First-principles data

We ran MACE-MPA-0 (machine-learned potential) on the point defect V_Ga⁰ in Ga₂Sn₂Bi [I4/mmm, tetragonal] (25-atom cell, from the pure elements) and found that its formation enthalpy is 0.44 eV. We ran vdW-DF-C09 on MgZn₆Ga₂ [Immm, orthorhombic] and found that its DOS near EF (about ±0.4 eV) is 0.327 states/eV per atom. We ran MACE-MPA-0 (machine-learned potential) on Zr4PdPt3Ge4 [Pm] and found that its atomic volume is 17.4 Å^3/atom. When a vanadium atom occupying a Nb lattice site in NbMo₂CrN₄ [P3m1, trigonal] (1 in 4) is calculated with GAM, the DOS near EF (about ±0.4 eV) is 0.567 states/eV per atom. When the (110) surface plane of V₃GaC [Cmcm, orthorhombic] (11.3 Å film) is calculated with HSE06 (remark: doubtful: it includes the strain energy of another functional's geometry), the E_surf is 2.98 J m-2. When the point defect Al_Ga in Ca₂IrGaO₆ [C2/m, monoclinic] (1 in 4) is calculated with HSE06, the DOS near EF (about ±0.4 eV) is 0.023 states/eV per atom, the spin polarization P close to the Fermi level is -95.88 %, the net spin magnetization integrated over the cell is 8 μB and the largest local spin magnetic moment μ_spin is 1.052 μB. We ran PBEsol on the point defect V_S⁰ (next to 1 Ti and 2 Zr) in a sheet of Zr₂TiS₆ (27-atom cell) (remark: doubtful: the moment doesn't fit the electron count, so bands are partly filled on this k-mesh) and found that its net spin magnetization integrated over the cell is 0.999 μB and its largest local spin magnetic moment μ_spin is 0.194 μB. When the point defect V_As⁰ (site 1 of 4) in Al₂PAs [R3m, rhombohedral] (48-atom cell) is calculated with r2SCAN, the net spin magnetization integrated over the cell is 1 μB and the largest local spin magnetic moment μ_spin is 0.086 μB. We ran PBEsol on Sc₆Ge₂PTe₃ [C2/m, monoclinic] and found that its θD from the mean sound velocity is 358.4 K. We ran MS-PBEl on the point defect Sc_Al (site 1 of 2) in D022 vanadium trialuminide (1 in 27) (remark: doubtful: the average over energy may be far from the value at the Fermi level itself, and can even change the other way) and found that its DOS near EF (about ±0.4 eV) is 0.308 states/eV per atom. We ran HSE06 on the (101) surface of Mn4FeNi5 [P4/mmm] (10.7 Å film) and found that its WF is 3.72 eV. We ran HISS on the point defect Pb_In in InSn [P6̄m2, hexagonal] (1 in 18) (remark: doubtful) and found that its DOS near EF (about ±0.4 eV) is 0.417 states/eV per atom. We ran PBEsol on SrCa₃Al₄O₁₀ [P1, triclinic] and found that its atomic volume is 11.5 Å^3/atom. When Co₅Cu₂ [P3m1, trigonal] is calculated with PET-OMat-S (machine-learned potential), the VRH shear modulus G is 75.28 GPa, the VRH Young's modulus is 196.2 GPa, the elastic tensor component C11 is 287.1 GPa, the elastic tensor component C12 is 132.2 GPa, the elastic tensor component C13 is 87.54 GPa and the elastic tensor component C33 is 308.8 GPa. When the (100) surface plane of LaTi₂Ga₄ [I4/mmm, tetragonal] (6.8 Å film) is calculated with r2SCAN, the WF is 4.32 eV. We ran WC on the point defect V_Ge⁰ (site 5 of 5) in SnGe₁₁ [C222, orthorhombic] (24-atom cell) and found that its DOS near EF (about ±0.4 eV) is 0.232 states/eV per atom. When a neutral Mg vacancy (site 1 of 3) in Mg3Cd2ZnSe6 [P3m1] (48-atom cell) is calculated with r2SCAN+D3(BJ)-ATM (remark: doubtful: the moment doesn't fit the electron count, so bands are partly filled on this k-mesh), the calculated widest band gap in the vicinity of the Fermi level is 1.574 eV and the calculated occupied-unoccupied gap is 0.000 eV. We ran rev-vdW-DF2 on the point defect Mo_Nb (next to 2 Au and 12 Nb) in Nb₃Au₂ [I4/mmm, tetragonal] (1 in 15) (remark: doubtful: it includes the strain energy of another functional's geometry) and found that its substitutional energy is 0.05 eV. We ran r2SCAN+rVV10 on ZrTi₃Sb₂P₂ [P3m1, trigonal] and found that its DOS near EF (about ±0.4 eV) is 0.413 states/eV per atom. We ran LDA on Rb8Na4BiAs3 [Imm2] (remark: doubtful: it includes the strain energy of another functional's geometry) and found that its formation enthalpy is -0.39 eV per atom. When the point defect La_Ba in Ba₂CaReO₆ [Fm3̄m, cubic] (1 in 8) is calculated with HSE06 (remark: doubtful: it includes the strain energy of another functional's geometry), the substitutional energy is -0.28 eV. We ran HSE06+D3 on Hf₂ZrS₄Se₂ [Cm, monoclinic] and found that its a-axis lattice constant is 19.06 Å, its b is 3.669 Å, its c-axis lattice parameter is 6.148 Å, its ρ_calc is 5.672 g/cm3, its average nearest-neighbour interatomic distance is 2.560 Å and its cell angle beta (conventional cell) is 90.09 deg. We ran HSE12s on the (100) surface of Ba2YO3F [P4/nmm] (8.7 Å film) and found that its E_vac − E_VBM is 4.71 eV. When the point defect I_Cl in AgBi₂Se₃Cl [P2₁/m, monoclinic] (1 in 4) is calculated with DD-RSH-CAM, the calculated widest band gap in the vicinity of the Fermi level is 1.179 eV and the calculated occupied-unoccupied gap is 1.179 eV.